Computed values

With r2SCAN, we obtain for a Si substitutional on N in wurtzite AlN (net magnetization 2 μB (q = +1), 1 μB (q = 0)) (remark: from an extrapolated curve; such barriers missed their lab check, and real ones can be far lower) a classical capture barrier from the configuration-coordinate curves (electron capture at charge +1) of 2.40 eV and a classical capture barrier from the configuration-coordinate curves (hole capture at charge 0) of 0.49 eV.

Calculations on a Si substitutional on Zr in monoclinic ZrO2 (P2_1/c) (μ_tot(q = +1) = 1 μB, μ_tot(q = 0) = 0 μB, q = +1 in a metastable atomic configuration) with HSE06 (remark: such barriers missed their lab check, and real ones can be far lower) yield a classical capture barrier from the configuration-coordinate curves (electron capture at charge +1) of 1.17 eV.

Calculations on Ir on Hf's site in monoclinic HfO2 (P21/c) (net spin 1 μB at charge -2 and 0 μB at charge -3) with HSE06 (remark: one charge is never the lowest (negative U); such barriers missed their lab check, and real ones can be far lower) yield a classical capture barrier from the configuration-coordinate curves (electron capture at charge -2) of 0.08 eV and a Marcus capture barrier (electron capture at charge -2) of 0.11 eV.

Calculations on an Ag substitutional on Ga in InGaZnO4 (P2/m) (no cation disorder, net spin moment per supercell 1 μB in charge state +1 and 0 μB in charge state 0) with HISS (remark: such barriers missed their lab check, and real ones can be far lower) yield a classical capture barrier from the configuration-coordinate curves (electron capture at charge +1) of 0.70 eV, a Marcus capture barrier (electron capture at charge +1) of 0.84 eV, a classical capture barrier from the configuration-coordinate curves (hole capture at charge 0) of 0.02 eV and a Marcus capture barrier (hole capture at charge 0) of 0.04 eV.

With DD-r²SCAN, we obtain for Mn on Hf's site in HfZrO4 (Pc) (net spin 4 μB at charge -1 and 5 μB at charge -2) (remark: the host also self-traps holes; from an extrapolated curve; such barriers missed their lab check, and real ones can be far lower) a classical capture barrier from the configuration-coordinate curves (hole capture at charge -2) of 0.63 eV.

Calculations on a Cu substitutional on Ga in monoclinic Ga2O3 (Ga site with 6 O ligands, mean bond length 2.00 Å, net spin moment 2 μB when the charge is 0 and 1 μB when it is -1) with DD-r²SCAN (remark: from an extrapolated curve; such barriers missed their lab check, and real ones can be far lower) yield a classical capture barrier from the configuration-coordinate curves (electron capture at charge 0) of 0.72 eV.

With r2SCAN, we obtain for H at an interstitial site in 4H-SiC (P6_3mc) (μ_tot(q = 0) = 1 μB, μ_tot(q = -1) = 0 μB, q = -1 in a metastable atomic configuration) (remark: one charge is never the lowest (negative U); from an extrapolated curve; such barriers missed their lab check, and real ones can be far lower) a classical capture barrier from the configuration-coordinate curves (hole capture at charge -1) of 0.05 eV.

Calculations on Ru at an interstitial site in α-Al2O3 (R-3c) (μ_tot(q = +3) = 1 μB, μ_tot(q = +2) = 0 μB, q = +2 in a metastable atomic configuration) with HSE06 (remark: from an extrapolated curve; such barriers missed their lab check, and real ones can be far lower) yield a classical capture barrier from the configuration-coordinate curves (hole capture at charge +2) of 0.39 eV.

With DD-r²SCAN, we obtain for interstitial H in β-Si3N4 (P63/m) (net spin 0 μB at charge +1 and 1 μB at charge 0, in a metastable form at charge 0) (remark: one charge is never the lowest (negative U); such barriers missed their lab check, and real ones can be far lower) a classical capture barrier from the configuration-coordinate curves (hole capture at charge 0) of 2.01 eV.

With r2SCAN, we obtain for the O-vacancy pair (O_i–V_Si) in diamond cubic Si (net magnetization 0 μB (q = 0), 1 μB (q = -1)) (remark: from an extrapolated curve; such barriers missed their lab check, and real ones can be far lower) a classical capture barrier from the configuration-coordinate curves (electron capture at charge 0) of 0.00 eV and a classical capture barrier from the configuration-coordinate curves (hole capture at charge -1) of 1.28 eV.

With DD-r²SCAN, we obtain for a Si substitutional on N in hexagonal GaN (net magnetization 0 μB (q = +5), 1 μB (q = +4)) (remark: it has rearranged away from the named sites; one charge is never the lowest (negative U); the same atoms are lower as another defect; an unsure charge correction; the carrier changes its orbital on the way; from an extrapolated curve; such barriers missed their lab check, and real ones can be far lower) a classical capture barrier from the configuration-coordinate curves (electron capture at charge +5) of 1.54 eV.

With r2SCAN, we obtain for C at an interstitial site in alpha-quartz SiO2 (net magnetization 0 μB (q = 0), 1 μB (q = -1)) (remark: one vibration describes it poorly; such barriers missed their lab check, and real ones can be far lower) a classical capture barrier from the configuration-coordinate curves (electron capture at charge 0) of 0.02 eV, a Marcus capture barrier (electron capture at charge 0) of 0.00 eV, a classical capture barrier from the configuration-coordinate curves (hole capture at charge -1) of 2.47 eV and a Marcus capture barrier (hole capture at charge -1) of 1.08 eV.

Calculations on an O vacancy in zircon-type HfSiO4 (net magnetization 1 μB (q = +1), 0 μB (q = 0)) with DD-r²SCAN (remark: one charge is never the lowest (negative U); such barriers missed their lab check, and real ones can be far lower) yield a classical capture barrier from the configuration-coordinate curves (electron capture at charge +1) of 2.00 eV, a Marcus capture barrier (electron capture at charge +1) of 1.64 eV, a classical capture barrier from the configuration-coordinate curves (hole capture at charge 0) of 1.11 eV and a Marcus capture barrier (hole capture at charge 0) of 0.98 eV.

Calculations on a Ti substitutional in diamond-cubic Ge (μ_tot(q = -1) = 1 μB, μ_tot(q = -2) = 2 μB, q = -1 in a metastable atomic configuration) with HISS (remark: it has rearranged away from the named sites; a lower state was found; this level is far from its measurements; such barriers missed their lab check, and real ones can be far lower) yield a classical capture barrier from the configuration-coordinate curves (electron capture at charge -1) of 0.01 eV and a Marcus capture barrier (electron capture at charge -1) of 0.01 eV.

Calculations on a K substitutional on Zn in wurtzite ZnO (net magnetization 1 μB (q = 0), 0 μB (q = -1)) with HSE06 (remark: such barriers missed their lab check, and real ones can be far lower) yield a classical capture barrier from the configuration-coordinate curves (electron capture at charge 0) of 0.34 eV.

Calculations on Mn at an interstitial site in zinc-blende SiGe (F-43m) (ordered-alloy cell, N↑ − N↓ equivalent to 5 μB with defect charge +2 and 4 μB with defect charge +1) with DD-r²SCAN (remark: from an extrapolated curve; such barriers missed their lab check, and real ones can be far lower) yield a classical capture barrier from the configuration-coordinate curves (electron capture at charge +2) of 1.41 eV.